Calculated properties

Ba₂HfZrO₆ (Fm-3m) was studied in DFT (PBEsol), where its lowest optical phonon at the zone centre (negative if imaginary) equals -53.55 cm⁻¹.

K2Mg2SbP (P4mm) (1 + 1 superlattice) was studied in DFT (LDA), where its mean electron mass equals 0.17 m_e.

Within PET-OMat-S+D3(BJ) (machine-learned potential), AgZn2GaSe4 (I-42m) (-2.4% uniaxial strain along [110]) is found to have a lowest optical phonon at the zone centre (negative if imaginary) of 32.59 cm⁻¹.

LaNi₃Cu₂ (P6/mmm) (+2.4% biaxial strain in the (0001) plane, other dimensions held) was studied in DFT (PBEsol) (remark: without LO-TO splitting), where its top optical phonon equals 283 cm-1.